r²SCAN+rVV10 gives Al1 Cl6 Na1 Rb2 in Fm-3m an electron DOS effective mass of 0.46 m0, a conduction-band effective DOS at 300 K of 7.8e+18 per cm³, an energy distance from the lowest conduction band to the next of 1.29 eV, an effective mass of holes of 2.1 m0, a hole DOS mass m_dh of 7.8 m0 and a 300 K effective density of valence-band states N_V of 5.5e+20 per cm³.

r²SCAN+rVV10 predicts that RbNaPaBr6 in P-31c has an electron DOS effective mass of 18 m0, a conduction-band effective DOS at 300 K of 1.9e+21 per cm³, an energy of the next same-spin conduction band above the lowest conduction band of 0.00 eV, an energy offset to the CBM of the other spin channel of 0.42 eV, a hole DOS mass m_dh of 23 m0 and a 300 K effective density of valence-band states N_V of 2.7e+21 per cm³.